First-principles data

Al3NiNb2 [R-3m, No. 166] by r2SCAN meta-GGA => V/N 15 Å³/atom
PtSc6Te2 [P-62m, No. 189] by PET-OMAD-S (machine-learned potential) => minimum optical phonon frequency ω_min at the Γ point (imaginary modes negative) 71.46 cm^-1
SnPb5SeTe5 [Cm] by DFT (PBEsol) => V/N 32 Å³/atom
CrFe4Rh [F-43m], +2.25% biaxial strain in the (001) plane, other dimensions held by r2SCAN meta-GGA => magnetization M 2.6 μ_B/atom